First-principles data

Crystal & Case & Functional & Remark & Reaction energy per molecule (from the uncoated surface and the gas, negative if favourable) [eV] \\
\hline
pristine m-HfO$_{2}$($\bar{1}$11) & ordered monolayer of the carboxylic acid C12H22O2 (R-COOH → RCOO* + H*, R = undec-10-enyl, H* on a surface anion), 2.29 molecules per nm², 1 per cell & r2SCAN+rVV10 on rev-vdW-DF2 geometries & not checked against measurements & -3.60 \\